First-principles data

Task: estimate the HSE06-D3(BJ)//r²SCAN+rVV10 result for the reaction GaCl2* → GaCl* + Cl* (decomposition of an adsorbed fragment; the group's Cl moves to a surface N atom that is two bonds from its site, and its Ga atom bonds to a surface Ga atom that is three or more bonds from its site) at two bonded surface atoms (Ga-H and N-GaCl2) on otherwise bare GaN(10-10) (1.32 nm² surface cell) (remark: not checked against measurements; the surface rearranged as it relaxed).
Answer: reaction energy 2.41 eV and best-site reaction energy to the product, among the sites sampled -0.28 eV

Task: estimate the RPBE//rev-vdW-DF2 result for the surface step Ru(CH3)Cl(CO)3* + H* → RuCl(CO)3* + CH4* on the Al/Ru-terminated (110) face of RuAl (remark: this method puts whole depositions too far uphill).
Answer: energy change of the surface reaction, each species adsorbed on its own -0.09 eV

Q: What does RPBE//r²SCAN+rVV10 give for the etch step (*Si)GeCl3 → *SiCl + GeCl2(g) (GeCl2 leaving; once the site has reacted with 2 HCl) on Cl-terminated Si0.5Ge0.5(100)-(2×1) with one Cl per dimer atom (Ge site with initial bond lengths Ge–Cl 2.15, 2.15, 2.15 Å and Ge–Si 2.43 Å, 2.15 and 2.43 Å bonds cleaved, 1.22 nm² cell) (remark: not checked against measurements; includes the strain of a crowded layer; may include the relief of strain in an etched pit; one random arrangement of the alloy)?
A: The ΔE to the adsorbed products, before desorption is -1.08 eV.

Task: estimate the optB88-vdW//rev-vdW-DF2 result for MoCl4* → MoCl3* + Cl* on the Mo/Si-terminated (110) surface of tetragonal MoSi2 (remark: this method puts whole depositions too far uphill).
Answer: energy change of the surface reaction, each species adsorbed on its own 0.33 eV

Task: estimate the RPBE//rev-vdW-DF2 result for the decomposition of surface-bound CH3CH2I to surface-bound C2H5 and I on Rh(111) with 6.0 coadsorbed Cl atoms per nm² (surface cell area 1.01 nm²) (remark: not checked against measurements).
Answer: energy change of the surface reaction, each species adsorbed on its own -0.35 eV

Task: estimate the RPBE//rev-vdW-DF2 result for H atom transfer from adsorbed CHNH to the Al-terminated NiAl(100) surface, leaving CNH* (remark: not checked against measurements).
Answer: energy change of the surface reaction, each species adsorbed on its own 0.66 eV

Q: What does rev-vdW-DF2 give for the reaction H2* + I* → HI* + H* on Si/Ti-terminated Ti5Si3(0001) (remark: not checked against measurements; the program warned about an electronic state)?
A: The energy change of the surface reaction, each species adsorbed on its own is 1.14 eV.

Q: What does RPBE//r²SCAN+rVV10 give for the etch step *OH + *OH → *O + H2O(g) (H2O forming from OH and a neighbouring OH; once the site has reacted with 2 HBr) on bare (1-102) surface of α-Al2O3 (1.22 nm² surface cell) (remark: not checked against measurements; the initial surface may have a lower form)?
A: The energy change on reaction to the separated products is 2.19 eV and the ΔE to the adsorbed products, before desorption is 1.16 eV.